Q: What does HSE06 give for alpha-gallium fluoride?
A: The calculated band gap is 7.85 eV.
In the lab, it shows a band gap of 9.8 eV.

Q: What does r²SCAN give for Mg₆Ti₉N₁₆ in R3̄m?
A: The total magnetic moment per atom is 0.00 μB per atom.

Task: estimate the r²SCAN result for SrHf7O15 in P-1.
Answer: total magnetic moment per atom 0.00 μB per atom

Task: estimate the r2SCAN+U+rVV10 result for Fe₂O(NO₃)₄ in Fdd2.
Answer: total magnetic moment per atom 0.00 μB per atom

Task: estimate the r²SCAN result for a (111̄)-oriented surface of Cu₃O₄ in P1̄.
Answer: E_surf 0.55 J/m2

Q: What does r²SCAN give for CaZn₂N₂ in P3̄m1?
A: The bulk modulus K is 135 GPa.

Task: estimate the r2SCAN+rVV10 result for Mg₁₅ZnO₁₆ in Im3̄m.
Answer: total magnetic moment per atom 0.00 μB per atom

Task: estimate the r²SCAN result for PdSbO₄ in Cmmm.
Answer: N(E_F) 0.189 per eV per atom